DFT results

Within transition-state theory on r²SCAN+rVV10, one CH4 molecule in amorphous SiO2 of ordinary density, built by bond switching (at one cell's bottleneck, in a ring of 8 Si and 8 O atoms, centred 2.13 Å from the nearest atom of the undisturbed glass, closest contact H to O 2.18 Å) (remark: not checked against measurements; the glass is a bond-switching model; uncertain by an order of magnitude or more; a real film may be far more permeable) is found to have a log10 of the permeability in mol/(m s Pa) (that cell's, dilute gas, 25 °C) of -40.3, a log10 of the permeability in mol/(m s Pa) (that cell's, dilute gas, 200 °C) of -31.1, a log10 of the permeability in mol/(m s Pa) (that cell's, dilute gas, 400 °C) of -26.4 and a log10 of the permeability in mol/(m s Pa) (that cell's, dilute gas, 900 °C) of -21.5.
One He atom in BPSG (Si28B6P4O75 model, Si:B:P = 14:3:2) was studied in transition-state theory on r²SCAN+rVV10 (remark: not checked against measurements; the glass is a bond-switching model; uncertain by an order of magnitude or more; a real film may be far more permeable), where its log10 of the permeability in mol/(m s Pa) (dilute gas, 25 °C, median over 5 cells) equals -16.1, its log10 of the permeability in mol/(m s Pa) (dilute gas, 200 °C, median over 5 cells) equals -14.9, its log10 of the permeability in mol/(m s Pa) (dilute gas, 400 °C, median over 5 cells) equals -14.2 and its log10 of the permeability in mol/(m s Pa) (dilute gas, 900 °C, median over 5 cells) equals -13.6.
One NH3 molecule in H-containing amorphous SiBCN (8 at.% H, simulated as Si28B24N54C8H10) was studied in transition-state theory on r²SCAN on r²SCAN+rVV10 geometries (remark: not checked against measurements; the glass is a bond-switching model; may hold only below about 10^-8 Pa; for the intact gas, which may also react with the glass; uncertain by an order of magnitude or more; a real film may be far more permeable; in some cells the gas only turns or shifts at the saddle, or the barrier is only a lower bound for its path, or a lower path may be missing, or counted from a lower form of the glass), where its log10 of the permeability in mol/(m s Pa) (dilute gas, 25 °C, median over 5 cells) equals -32.0.
One N2 molecule in organosilicate glass (SiCOH) with two methyl groups to three Si (modelled as Si27C18O45H54) (at one cell's bottleneck, centred 2.03 Å from the nearest atom of the undisturbed glass, closest contact N to H 2.57 Å) was studied in transition-state theory on r²SCAN+rVV10 (remark: not checked against measurements; the glass is a bond-switching model; what the saddle joins is unconfirmed; one of the path's saddles is unconfirmed, so the barrier may be too low; the top is approximate, as no saddle converged; uncertain by an order of magnitude or more; a real film may be far more permeable), where its log10 of the permeability in mol/(m s Pa) (that cell's, dilute gas, 25 °C) equals -15.4, its log10 of the permeability in mol/(m s Pa) (that cell's, dilute gas, 200 °C) equals -14.9 and its log10 of the permeability in mol/(m s Pa) (that cell's, dilute gas, 400 °C) equals -14.5.
One HF molecule in organosilicate glass (SiCOH) with 25% of its bridges as Si-CH2-Si (Si32C16O48H32 model) (at one cell's bottleneck, in a ring of 7 Si and 7 O atoms, centred 2.42 Å from the nearest atom of the undisturbed glass, closest contact H to O 1.59 Å) was studied in transition-state theory on r²SCAN+rVV10 (remark: not checked against measurements; the glass is a bond-switching model; may hold only below about 10^2 Pa; uncertain by an order of magnitude or more; a real film may be far more permeable), where its log10 of the permeability in mol/(m s Pa) (that cell's, dilute gas, 25 °C) equals -12.4.
One Xe atom in amorphous SiOCN with 11% H (modelled as Si40O40N18C10H14) was studied in transition-state theory on PBE0-D3(BJ) on r²SCAN+rVV10 geometries (remark: not checked against measurements; the glass is a bond-switching model; may hold only below about 10^4 Pa; uncertain by an order of magnitude or more; a real film may be far more permeable), where its log10 of the permeability in mol/(m s Pa) (dilute gas, 25 °C, median over 5 cells) equals -50.9.
Within transition-state theory on rev-vdW-DF2 on r²SCAN+rVV10 geometries, one NO molecule in hydrogenated amorphous silicon carbonitride (a-SiCN:H, 39 at.% H, Si36N22C28H54 cell) (remark: not checked against measurements; the glass is a bond-switching model; the search can miss sites where the gas takes an electron or reacts; uncertain by an order of magnitude or more; a real film may be far more permeable; in some cells the barrier is only a lower bound for its path, or the top is approximate, as no saddle converged) is found to have a log10 of the permeability in mol/(m s Pa) (dilute gas, 25 °C, median over 5 cells) of -20.5, a log10 of the permeability in mol/(m s Pa) (dilute gas, 200 °C, median over 5 cells) of -18.5 and a log10 of the permeability in mol/(m s Pa) (dilute gas, 400 °C, median over 5 cells) of -17.5.
One Kr atom in a-Si4O5N2 was studied in transition-state theory on rev-vdW-DF2 on r²SCAN+rVV10 geometries (remark: not checked against measurements; a learned potential made the glass; uncertain by an order of magnitude or more; a real film may be far more permeable), where its log10 of the permeability in mol/(m s Pa) (dilute gas, 25 °C, median over 5 cells) equals -64.4, its log10 of the permeability in mol/(m s Pa) (dilute gas, 200 °C, median over 5 cells) equals -45.8, its log10 of the permeability in mol/(m s Pa) (dilute gas, 400 °C, median over 5 cells) equals -36.4 and its log10 of the permeability in mol/(m s Pa) (dilute gas, 900 °C, median over 5 cells) equals -26.9.
Within transition-state theory on rev-vdW-DF2 on r²SCAN+rVV10 geometries, one H2O molecule in hydrogen-free a-SiOC containing 9 at.% carbon (Si42C10O64 cell) (remark: not checked against measurements; the glass is a bond-switching model; for the intact gas, which may also react with the glass; uncertain by an order of magnitude or more; a real film may be far more permeable; in some cells the gas only turns or shifts at the saddle, or the top is approximate, as no saddle converged) is found to have a log10 of the permeability in mol/(m s Pa) (dilute gas, 200 °C, median over 5 cells) of -17.8, a log10 of the permeability in mol/(m s Pa) (dilute gas, 400 °C, median over 5 cells) of -17.0 and a log10 of the permeability in mol/(m s Pa) (dilute gas, 900 °C, median over 5 cells) of -16.0.
One Xe atom in amorphous SiO2 with one OH group to six Si (modelled as Si36O75H6) (at one cell's bottleneck, in a ring of 10 Si and 10 O atoms, centred 2.01 Å from the nearest atom of the undisturbed glass, closest contact Xe to O 2.88 Å) was studied in transition-state theory on r²SCAN+rVV10 (remark: not checked against measurements; the glass is a bond-switching model; uncertain by an order of magnitude or more; a real film may be far more permeable), where its log10 of the permeability in mol/(m s Pa) (that cell's, dilute gas, 25 °C) equals -44.6, its log10 of the permeability in mol/(m s Pa) (that cell's, dilute gas, 200 °C) equals -33.3 and its log10 of the permeability in mol/(m s Pa) (that cell's, dilute gas, 400 °C) equals -27.5.
One HF molecule in a-C:H with 36 at.% H (modeled as C96H54) (at one cell's bottleneck, in a ring of 17 C atoms, centred 1.6 Å from the nearest atom of the undisturbed glass, closest contact F to H 1.91 Å) was studied in transition-state theory on r²SCAN+rVV10 (remark: not checked against measurements; the glass is a bond-switching model; uncertain by an order of magnitude or more; a real film may be far more permeable), where its log10 of the permeability in mol/(m s Pa) (that cell's, dilute gas, 200 °C) equals -22.2 and its log10 of the permeability in mol/(m s Pa) (that cell's, dilute gas, 400 °C) equals -20.0.